Simulation summary

Calculations on SrCaScIrO₆ (space group F4̄3m, no. 216) with DFT-PBE yield a net magnetic moment of 0.00 μB per atom. Calculations on a sheet of GeBiSbTe4 with DFT-PBEsol yield a mean electron effective mass of 0.11 electron masses. With revPBE+D3(BJ), we obtain for ordered AlTe₀.₅Se₀.₅ (space group R3m, no. 160) a theoretical smallest direct gap of 1.309 eV. With DFT (LDA), we obtain for ordered Ba₀.₅Ca₀.₅ZrO₃ (space group P4/mmm, no. 123) a mean electron effective mass of 0.48 electron masses.